{"formula": "A15 Mo₃Al", "xc": "GGA-PBEsol", "volume [A^3/atom]": 15}